According to PBEsol, Li₃TaSSe₃ (R3m) has a bulk elastic modulus of 10 GPa. According to r2SCAN, AgSc₂AsSe₂ (I4̄m2) has an average electron effective mass of 1.16 m0. At the PET-OMAD-S (machine-learned potential) level, Ga5Al3P8 (R3m) (remark: without LO-TO splitting) shows a top zone-centre optical mode of 453 1/cm. According to LDA, YZrCu₂Ga₂ (P6̄m2) has a calculated Eg of 0.00 eV. According to r2SCAN+SOC, B2 CoFe has a net magnetization of 2.41 μB per atom. When it is measured, the saturation moment per atom is 2.4 μB (nearly complete atomic order). At the PBEsol level, In₂Al₃As₃P₂ (R3m) (at 4.5 GPa) shows a wavenumber of the lowest-lying optical phonon at the Brillouin zone centre (negative if imaginary) of 37.49 1/cm, an average high-frequency dielectric constant of 9.808, a zero-frequency electronic refractive index (directional average) of 3.132 and a ne − no of 0.035. According to HSE06, Pd₅In (P6̄2m) (on the lattice of Ag5In) has a calculated Eg of 0.00 eV. At the PBEsol level, RhIrCu₆ (P4/mmm) shows a volume of 12.0 Å^3/atom. According to vdW-DF-C09, Mo3Ir (Pm-3n) (remark: doubtful: it includes the strain energy of another functional's geometry) has a formation energy per atom of -0.09 eV/atom. According to r2SCAN+SOC, Ga₃AlN₃As (P3m1) has a volume of 13.5 Å^3/atom. At the MACE-MPA-0 (machine-learned potential) level, BAl₃N₂As₂ (Cm) (remark: without LO-TO splitting) shows a top zone-centre optical mode of 625 1/cm. According to r2SCAN, Sc₂InN₃ (C2/m) has a formation energy per atom of -1.41 eV/atom.